{"formula": "baddeleyite-type HfO2", "case": "scandium–tungsten complex (Sc_{Hf}–W_{Hf}), charge 0, spin 1/2, about C1 symmetry, nucleus: O with 1 W at 1.90 Å, 1 Hf at 2.10 Å and 1 Sc at 2.26 Å, 1.9 Å from the atom with the most spin", "xc": "PBEsol on HSE06 geometries", "¹⁷O hyperfine coupling (Axx + Ayy + Azz)/3 [MHz]": 1.69, "anisotropic ¹⁷O hyperfine coupling constant b (A∥ = a + 2b) [MHz]": -5.90, "e²qQ/h for ¹⁷O [MHz]": -2.25, "atomic spin population (Voronoi partitioning) [electrons]": 0.040}